With r²SCAN, we obtain for Ge_Nb (6-fold site) in Nb3B2 (#127) (on 1 of 18 sublattice sites) a density of states N(E) averaged over approximately EF ± 0.4 eV of 0.319 states/eV per atom.
Calculations on the Mn2VAs(110) surface (#225) (16.0 Å thick) with GGA-PBEsol (remark: doubtful) yield a magnetic moment per atom of 0.14 μB per atom.
With LAK, we obtain for V_Ta× (site 1 of 3) in NbTa3O10 (#1) (28-atom supercell) a net spin magnetisation per cell of 1 μB and a maximum local spin moment of 0.419 μB.
Calculations on BiSnCsBr6 (#163) with r²SCAN (remark: doubtful: it includes the strain energy of another functional's geometry) yield a formation energy from the elements of -1.23 eV/atom.